DFT results

## monoclinic W$_2$SeS$_3$ (space group Pm), point defect Vac$_\text{Se}$
HSE results
transition level above valence band (0/-1): 1.04 eV
transition level below conduction band (0/-1): 0.50 eV